First-principles data

cubic indium monotelluride(110) surface (Fm-3m), outermost layer InTe, subsurface InTe by r2SCAN+rVV10 => outward relaxation of surface In atoms relative to the slab center -0.13 angstrom, outward relaxation of surface Te atoms relative to the slab center 0.04 angstrom
epsilon-Ag2V4O11 (C2/m), O vacancy, site 4i at 0.18 0 0.02 by r2SCAN with HSE06 band edges (remark: further charges may be stable) => emission linewidth at 300 K for hole capture by the +1 charge state 0.46 eV
cubic K<sub>3</sub>OI (Pm-3m), antisite I on the O sublattice by HSE06 => trap level E<sub>t</sub> − E<sub>v</sub> (+/0) 2.30 eV, trap depth E<sub>c</sub> − E<sub>t</sub> (+/0) 0.08 eV
SiSn (Sn fraction 0.033) (Fd-3m), randomly substituted solid solution by r2SCAN => mixing energy 20.0 meV/atom, Ω (regular solution model) 0.622 eV per shared site, crystal density 2.51 g/cm3, (V − V<sub>Vegard</sub>)/V<sub>Vegard</sub> -0.1 %
MnPt (P4/mmm) by r2SCAN => formation enthalpy -0.76 eV per atom
orthorhombic Y<sub>2</sub>Co<sub>3</sub>Al<sub>9</sub>(110) surface (Cmcm), outermost layer Al, subsurface YCo<sub>2</sub>Al<sub>5</sub> by r2SCAN => work function φ 4.32 eV
monoclinic AgSc(SO<sub>4</sub>)<sub>2</sub>(10-1) surface (C2/m), outermost layer 2 O, subsurface 2 O and S by r2SCAN => surface formation energy 0.34 J/m2
alpha-aluminum fluoride, interstitial Fe, under the most favorable growth conditions for the defect by r2SCAN with HSE06 band edges => formation energy at the VBM for charge state +3 -9.58 eV, formation energy at the VBM for charge state +2 -7.66 eV, formation energy at the VBM for charge state +1 -1.69 eV, formation energy at the VBM for charge state 0 7.60 eV, formation energy at the VBM for charge state -1 16.40 eV, formation energy at the VBM for charge state -2 27.09 eV
rhombohedral PdGeF<sub>6</sub>(0001) surface (R-3), outermost layer a half-occupied layer of Pd, subsurface 3 F, from the bulk band edges by r2SCAN => electron affinity (EA) 6.34 eV
rhombohedral KYO<sub>2</sub>(10-11) surface (R-3m), outermost layer a half-occupied layer of K, subsurface O, from the bulk band edges by r2SCAN => electron affinity (EA) -0.71 eV
MgNi2O4 (I41/a), (001) surface, ending in Mg over 2 O, from the bulk band edges by r2SCAN => valence band maximum below the vacuum level 4.46 eV
RuP (Pnma) by r2SCAN => V/N 13.5 Å³/atom